{"formula": "clean a-InGaZnO₄ slab", "case": "surface Ga atom (bonded to 3 O; 2.5 Å below the adsorbate-free surface's top heavy atom) beside reacted Si2H6 (split into H3OSi (with O from the slab, with no bond to the surface) and SiH3 (on O)), adsorbed at an areal density of 0.86/nm²", "xc": "r2SCAN ΔSCF on r2SCAN+rVV10 geometries", "remark": "its lab check passed, but had no case like this; one small patch, and a learned potential made the glass; its calibration, in a metal, may not carry over; other products may be lower", "gallium 2p3/2 ionisation energy referred to the adsorbate-free surface's vacuum level after calibration against a single measured line [eV]": 1122.88}